First-principles data

[r²SCAN] rhombohedral Al4C3 (R-3m), (10-11) surface, ending in Al over C, Al and C, from the bulk band edges: electron affinity (EA) = 2.69 eV